Calculated properties

r2SCAN meta-GGA predicts that CoSi₂ [Fm3̄m, #225] (fluorite-type structure, in uniaxial strain normal to (111), lateral lattice held) (remark: past the first instability in r2SCAN) has an interatomic distance for the most elongated Si–Si neighbor pair under 27% tensile strain of 3.271 angstrom, an interatomic distance for the most elongated Si–Si neighbor pair under 30% tensile strain of 3.327 angstrom, an interatomic distance for the most elongated Si–Si neighbor pair under 33% tensile strain of 3.280 angstrom and an interatomic distance for the most elongated Si–Si neighbor pair under 33.8% tensile strain of 3.306 angstrom.